First-principles data

| crystal | system | method | remark | log10 of the rate constant of crossing the barrier in s⁻¹ (from the adsorbed state, 300 °C) | log10 of the rate constant of crossing the barrier in s⁻¹ (from the adsorbed state, 400 °C) |
|---|---|---|---|---|---|
| α-cristobalite SiO2(101) with 4.9 single silanols per nm² | reaction O-H* + VCl4 → O-VCl3* + HCl (first ligand exchange), 1.63 nm² cell | transition-state theory on HSE06-D3(BJ)//r2SCAN+rVV10 | r2SCAN+rVV10 missed its lab check on barriers | 7.8 | 8.5 |